Simulation summary

Within RPBE//r²SCAN+rVV10, the reaction O-H* + SiMe3Cl → O-SiMe2Cl* + CH4 (first ligand exchange) on hydroxylated α-cristobalite SiO$_2$(101) with 4.9 single silanols per nm² (1.63 nm² slab cell) (remark: not checked against measurements; other bonds change too) is found to have an overall reaction energy, from separated reactants to separated products of -1.08 eV, an energy of reaction from isolated reactants to adsorbed products, before any product desorbs of -1.03 eV and a desorption energy of the gaseous product of -0.04 eV.
Within RPBE//r²SCAN+rVV10, the reaction Be (adatom) + Al (top layer) → Be (top layer) + Al (adatom) (an adatom's exchange into the top layer) on clean (11$\bar{2}$0) surface of AlN (1.07 nm² slab cell) (remark: not checked against measurements) is found to have an E$_{rxn}$ of -0.65 eV.